DFT results

compound	symmetry	case	theory	result	lab value
ilmenite-type zinc metastannate	-	(0001) in-plane biaxial strain of +1%	PET-OMat-S (machine-learned potential)	lowest optical phonon frequency at Γ (imaginary shown as negative) 108.4 cm⁻¹	-
GaAl2	I4/mmm, tetragonal	at a pressure of 5 GPa	PET-OMAD-S (machine-learned potential)	lowest optical phonon frequency at Γ (imaginary shown as negative) 99.57 cm⁻¹	-
SrZn2Si2	P-3m1	-	PET-OMat-S (machine-learned potential)	lowest optical phonon frequency at Γ (imaginary shown as negative) 28.32 cm⁻¹	-
PtS	P42/mmc	+2% biaxial strain in the (001) plane, other dimensions held	optB88-vdW	lowest optical phonon frequency at Γ (imaginary shown as negative) 100.4 cm⁻¹	-
La2ScAlO6	R-3, rhombohedral	keeping the La2LuAlO6 lattice	LDA	lowest optical phonon frequency at Γ (imaginary shown as negative) 40.03 cm⁻¹; average high-frequency dielectric constant 4.950; zero-frequency electronic refractive index (directional average) 2.225; double refraction (n_e − n_o) -0.081	-
indium arsenide	-	shear strain of +2.25% between the [001] and [110] directions	GFN1-xTB (tight binding)	lowest optical phonon frequency at Γ (imaginary shown as negative) 227.3 cm⁻¹	-
KInSn	F-43m, cubic	-	PBEsol	lowest optical phonon frequency at Γ (imaginary shown as negative) 118.2 cm⁻¹	-
B1 cesium iodide	-	+3% (001) biaxial strain, out-of-plane dimension fixed	PBE+D3(BJ)+SOC	lowest optical phonon frequency at Γ (imaginary shown as negative) 52.15 cm⁻¹	-
MoIr9	P-6m2	-	GFN1-xTB (tight binding)	lowest optical phonon frequency at Γ (imaginary shown as negative) 13.50 cm⁻¹	-
YScGaN3	P3m1	-	PBE	lowest optical phonon frequency at Γ (imaginary shown as negative) 82.06 cm⁻¹; average high-frequency dielectric constant 9.694; zero-frequency electronic refractive index (directional average) 3.114	-
HfRu2TiO8	P4mm	-	SevenNet-l3i5 (machine-learned potential)	lowest optical phonon frequency at Γ (imaginary shown as negative) -195.8 cm⁻¹	-
gallium arsenide	-	+3% (001) biaxial strain, out-of-plane dimension fixed	SevenNet-0 (machine-learned potential)	lowest optical phonon frequency at Γ (imaginary shown as negative) 202.0 cm⁻¹	-
CuPt-ordered InGaSb2	R3m	-2.4% biaxial strain in the (0001) plane, other dimensions held	PBE	lowest optical phonon frequency at Γ (imaginary shown as negative) 33.30 cm⁻¹	-
chalcopyrite copper gallium telluride	-	(001) in-plane biaxial strain of -1.6%	PBE	lowest optical phonon frequency at Γ (imaginary shown as negative) 55.35 cm⁻¹	-
anatase (titanium dioxide)	-	at a pressure of 9 GPa	PBEsol	lowest optical phonon frequency at Γ (imaginary shown as negative) 152.7 cm⁻¹; average high-frequency dielectric constant 6.711; zero-frequency electronic refractive index (directional average) 2.591; double refraction (n_e − n_o) -0.138	TiO2 (anatase, I41/amd) at ambient pressure: electronic permittivity 6.25 (single crystal, from square of refractive index), refractive index 2.55 (visible), size of the birefringence 0.073 (at 589 nm, uniaxial negative)
IrCuAl	P3m1, trigonal	at a pressure of 9 GPa	r2SCAN	lowest optical phonon frequency at Γ (imaginary shown as negative) 103.4 cm⁻¹	-
RhCo	P-6m2, hexagonal	(10-10) in-plane biaxial strain of -2.4%	SevenNet-l3i5 (machine-learned potential)	lowest optical phonon frequency at Γ (imaginary shown as negative) 154.7 cm⁻¹	-
Pb6S5Se	C2/m, monoclinic	-	PET-OMat-S (machine-learned potential)	lowest optical phonon frequency at Γ (imaginary shown as negative) 20.98 cm⁻¹	-
hafnium germanate	P-4m2, tetragonal	-	PBE	lowest optical phonon frequency at Γ (imaginary shown as negative) 30.77 cm⁻¹	-
ZrNbTi2Si4	Cmmm, orthorhombic	-	PET-OMat-S (machine-learned potential)	lowest optical phonon frequency at Γ (imaginary shown as negative) -69.25 cm⁻¹	-
InB3N4	P3m1, trigonal	-	SevenNet-l3i5 (machine-learned potential)	lowest optical phonon frequency at Γ (imaginary shown as negative) 99.24 cm⁻¹	-
Cd6SSe2Te3	P3m1, trigonal	-	Stillinger-Weber (force field)	lowest optical phonon frequency at Γ (imaginary shown as negative) 29.07 cm⁻¹	-
Fe6CuNi	P4/mmm, tetragonal	-	MACE-MPA-0 (machine-learned potential)	lowest optical phonon frequency at Γ (imaginary shown as negative) 127.9 cm⁻¹	-
bismuth selenide	-	2D sheet	PBE	lowest optical phonon frequency at Γ (imaginary shown as negative) 37.32 cm⁻¹	-